Simulation summary

With r2SCAN, we obtain for Sc at the Σ11 (332)[1-10] symmetric tilt grain boundary in bcc Mo (substituting for Mo, 4.3 solute atoms per nm²) a shortest scandium-molybdenum distance of 2.73 angstrom, a net atomic charge of the Sc solute from Bader analysis of 1.42 e and a grain boundary expansion relative to the clean boundary, measured along the boundary normal of 0.10 angstrom.